Computed values

1. CuHfPt (Cmcm): DFT (r2SCAN) average QTAIM atomic volume of Hf 13.1 Å^3, average QTAIM atomic volume of Pt 22.9 Å^3, average QTAIM atomic volume of Cu 13.3 Å^3
2. hafnium tin carbide (R-3m): DFT (r2SCAN) absorptive part of the interband relative permittivity at 0.5 eV 38, absorptive part of the interband relative permittivity at 0.75 eV 32, absorptive part of the interband relative permittivity at 1 eV 26, absorptive part of the interband relative permittivity at 1.25 eV 16, absorptive part of the interband relative permittivity at 1.5 eV 15, absorptive part of the interband relative permittivity at 2 eV 14